Computed values

crystal & symmetry & system & theory & result \\
\hline
Ga$_3$PAs$_2$ & No. 156 & C incorporated on the P sublattice (C$_\text{P}$), under +0.5% of biaxial strain in the (0001) plane ({111} on the underlying cubic axes), 1 in 4 & DFT (PBE) & calculated widest band gap in the vicinity of the Fermi level 0.255 eV; calculated energy gap between occupied and unoccupied states 0.000 eV \\
CoNi$_3$Si$_8$ & No. 69 & neutral antisite Ni on the Si sublattice (Ni$_\text{Si}$), 24-atom cell, from the pure elements & SevenNet-0 (machine-learned potential) & formation energy E$_f$ -0.8 eV \\